DFT results

1. unpassivated Ge(111)-2×2 surface with germanium adatoms, reaction Si4H10(g) → Si2H5* + Si2H5* (dissociative adsorption; Si2H5 goes to the Ge rest atom and Si2H5 to the Ge adatom) at an adatom and the nearest rest atom (bare Ge and bare Ge), in-plane supercell area 1.66 nm²: transition-state theory on HSE06-D3(BJ)//r²SCAN+rVV10 (remark: r2SCAN+rVV10 missed its lab check on barriers) log10(k/s⁻¹) from the adsorbed state at 300 °C 6.3, log10(k/s⁻¹) from the adsorbed state at 400 °C 7.1, log10(k/s⁻¹) from the adsorbed state at 500 °C 7.8
2. pristine GaAs(110), O atom (bonded to Ga and As of the surface; accepting an H bond from O) of reacted H2O2 (split into H2O (on Ga) and O (on As and Ga)), surface concentration Γ = 0.74 nm⁻²: r²SCAN on r²SCAN+rVV10 geometries (remark: other products may be lower) ground-state q_Bader(O) -1.20 e, atoms-in-molecules (AIM) charge on O with the core vacancy present and its charge counted -0.76 e, adsorbate Bader electron gain in the core-hole state (overstates charge transfer) 0.53
3. α-quartz SiO2(0001) with 9.7 geminal silanols per nm², ordered monolayer of the aminosilane C15H36N2Si (O-H* + R-SiMe2(NMe2) → O-SiMe2R* + HNMe2, R = 11-aminoundecyl), 2.44 molecules per nm², 2 per cell: rev-vdW-DF2 (remark: not checked against measurements) energy of reaction per attached molecule starting from the unfunctionalised substrate and the gas (negative if downhill) -1.18 eV, area-normalised energy of reaction between the uncoated substrate and the vapour (negative when exothermic) -2.9 eV/nm²
4. rhombohedral lanthanum aluminium oxide, nearest-neighbor Hf_Al–Ca_La pair, lowest-energy structure taken separately for each charge: HSEsol (remark: rough, as the host's stress is far from linear; not checked against measurements) charge-state +1 relaxation volume, Fermi level pinned to the valence band edge 13.8 Å^3, relaxation volume of the defect with charge +1, electron chemical potential at the CBM 12.0 Å^3
5. the reaction MoO2Br2* → MoOBr2* + O* on Mo(321) precovered with 7.2 CH3 per nm², 1.11 nm² cell: RPBE//rev-vdW-DF2 (remark: the barrier may be too high, as the path starts above the reactants' lowest state; the layer rearranges into a higher form than its reference, and a lower one may exist; the search may have missed a lower arrangement of the layer) apparent activation barrier, referenced to the gas-phase reactant 0.36 eV, transition-state energy relative to that on the clean surface, both referenced to the gas phase 4.55 eV
6. Al(CH3CH(CH2)CH3)3 adsorbed on Al-terminated RuAl(100) precovered with 1.9 Me-amd per nm², 1.61 nm² cell, Me-amd: N,N'-dimethylacetamidinate: rev-vdW-DF2 (remark: this method missed its lab check on clean surfaces) adsorbate binding energy (negative = attractive) -1.35 eV, ΔE_ads relative to the clean surface (positive = weaker adsorption) 0.33 eV
7. bare GaN(10-10), C atom (bonded to O and Mo, and to N of the surface) of intact adsorbed Mo(CO)6, coverage 1.01 per nm²: r²SCAN ΔSCF on r²SCAN+rVV10 geometries (remark: its lab check passed, but had no case like this; less sure, as electrons probably drifted into a level that the hole pulls down) EB(C 1s) (adsorbate-free surface E_vac = 0, calibrated to one experimental line) 291.73 eV
8. gaseous TiCl4(AsH3), name: (arsine)tetrachlorotitanium: r²SCAN-D4//ωB97X-D3(BJ) (remark: not checked against measurements) adiabatic electron affinity (AEA) with the anion as a loose complex of fragments 2.55 eV, negative-ion vertical detachment energy (ion made up of loosely held fragments) 2.87 eV
9. lone Ni ad-atom on Rh(100): transition-state theory on r²SCAN+rVV10 (remark: this method missed its lab check on barriers) hopping rate per path in the easiest direction at 25 °C 0.026 s⁻¹, hopping rate per path in the easiest direction at 100 °C 18 s⁻¹, hopping rate per path in the easiest direction at 250 °C 33000 s⁻¹, hopping rate per path in the easiest direction at 400 °C 2.1e+06 s⁻¹
10. SiH3SiH2SiH2 adsorbed on Cl-precovered (8.7 nm⁻²) Si-terminated NiSi2(111), slab cell with a surface area of 1.15 nm²: rev-vdW-DF2 (remark: the surface itself rearranges; the layer rearranges into a higher form than its reference, and a lower one may exist) Bader charge on the adsorbate (net) 0.27 e, work function change upon adsorption, ΔΦ -0.32 eV, highest harmonic wavenumber of the adsorbate 2190 cm^-1
11. am-Ga2O3, Ga atom (bonded to 4 O; 3.68 Å from the defect) at interstitial H (charge -1; as H on metal; nearest metals Ga at 1.5 Å, Ga at 2.2 Å, Ga at 2.7 Å, Ga at 2.8 Å and Ga at 2.9 Å): LAK on r²SCAN geometries (remark: such values missed their lab check; a learned potential made the glass; usually not the lowest form at this charge) ⁷¹Ga C_Q -18.0 MHz
12. Sn-doped 2H-MoS2 (P63/mmc) with 4.17% of Mo sites substituted (7.7×10²⁰ cm⁻³), bulk layered crystal, periodic neutral dopants, undoped r2SCAN+rVV10 lattice, site symmetry mm2, no SOC: HSE06 on r²SCAN+rVV10 geometries (remark: not checked against measurements; another form is close in energy, and other methods may prefer it; the valence band edge is ill-defined) energy shift on doping of the lowest component of the split valence band maximum in the minority-spin channel -0.398 eV, minority-spin spectral weight carried by the lowest level arising from the splitting of the valence band maximum (VBM) 20 %, dopant-induced shift ΔE of the second-lowest sublevel of the minority-spin valence-band edge -0.108 eV, host VBM character of the second-lowest VBM-derived minority-spin level 51 %, doping shift of the third-lowest component of the split valence band edge, minority spin 0.393 eV, spectral weight of the third-lowest level into which the valence band edge splits, minority spin 19 %